{"compound": "Y2Pd5Zn5", "space_group": "Pmmm", "method": "r²SCAN", "B0 [GPa]": 122}
{"compound": "rock salt IRb", "measured": "shear modulus 5.02 GPa (rock salt, 300 K, Hill average of measured single-crystal constants, ultrasonic pulse), Young's modulus 13.04 GPa (NaCl structure, polycrystal, 298 K, Voigt-Reuss-Hill average of single-crystal constants, from single-crystal elastic constants)", "method": "r²SCAN", "modulus of rigidity (G) [GPa]": 6, "Young's modulus E [GPa]": 14}
{"compound": "Ni5Pt7", "space_group": "C2/m", "method": "r²SCAN", "volumetric mass density [g cm⁻³]": 16.85, "energy relative to the most stable decomposition products [meV per atom]": 45, "cohesive energy (E_coh) [eV atom⁻¹]": 5.34, "density of states at the Fermi energy [per eV per atom]": 0.92}
{"compound": "LaCuTeSe", "space_group": "P21/c", "method": "r2SCAN+rVV10", "volumetric mass density [g cm⁻³]": 6.86, "energy relative to the most stable decomposition products [meV per atom]": -10, "cohesive energy (E_coh) [eV atom⁻¹]": 4.81}
{"compound": "CaMg12Zn23O36", "space_group": "Cm", "method": "r2SCANh", "volumetric mass density [g cm⁻³]": 4.69, "energy relative to the most stable decomposition products [meV per atom]": 62}
{"compound": "Hg2ZnTe3", "space_group": "Imm2", "system": "(132) surface", "method": "r2SCAN+rVV10", "surface energy [J/m2]": 0.31}
{"compound": "monoclinic Ge2MgNiO6", "space_group": "C2/c, monoclinic", "method": "r2SCAN+U", "net magnetic moment μ [μB per atom]": 0.00}
{"compound": "orthorhombic Zr3ZnO (zirconium zinc oxide)", "space_group": "Cmcm, orthorhombic", "method": "r²SCAN", "elongation of the equilibrium crystal shape": 1.05, "ECS flatness": 1.09, "fractional area of the dominant set of symmetry-equivalent faces on the Wulff polyhedron [%]": 24, "Wulff-averaged surface energy [J/m2]": 1.76, "ΔEf (5 nm particle) [eV atom⁻¹]": -1.099, "sphericity of the Wulff shape": 0.96}
{"compound": "tetragonal La6Pb3N2 (lanthanum lead nitride)", "space_group": "I4/mmm, tetragonal", "method": "r²SCAN", "volumetric mass density [g cm⁻³]": 7.36, "energy relative to the most stable decomposition products [meV per atom]": 21, "cohesive energy (E_coh) [eV atom⁻¹]": 4.89, "density of states at the Fermi energy [per eV per atom]": 0.16}
{"compound": "triclinic Mg3BeCr8F48 (magnesium beryllium chromium fluoride)", "space_group": "P-1, triclinic", "method": "r2SCAN+U+rVV10", "cell volume per atom [Å^3/atom]": 11.5}
{"compound": "trigonal Co6Ge8HNd2Ni6", "space_group": "P3m1, trigonal", "system": "ISPIN = 1", "method": "r²SCAN", "cell volume per atom [Å^3/atom]": 13.1}
{"compound": "LaGaTe2", "space_group": "R-3m", "system": "(0001) surface", "method": "r²SCAN", "IP [eV]": 4.62}
{"compound": "monoclinic La2FeGaO6 (lanthanum iron gallium oxide)", "space_group": "P2_1/c, monoclinic", "method": "r2SCAN+U", "B0 [GPa]": 177}
{"compound": "CaPt4Ga2", "space_group": "P42/mnm", "method": "GGA-PBEsol", "volumetric mass density [g cm⁻³]": 13.44, "energy relative to the most stable decomposition products [meV per atom]": 30, "density of states at the Fermi energy [per eV per atom]": 0.38}
{"compound": "triclinic Y36TaW5O72 (yttrium tantalum tungsten oxide)", "space_group": "P-1, triclinic", "method": "HSE", "theoretical electronic band gap [eV]": 0.00}
{"compound": "Ti4Fe2As3", "space_group": "Amm2", "system": "no spin", "method": "r²SCAN", "volumetric mass density [g cm⁻³]": 6.88, "cohesive energy (E_coh) [eV atom⁻¹]": 4.72, "density of states at the Fermi energy [per eV per atom]": 0.86}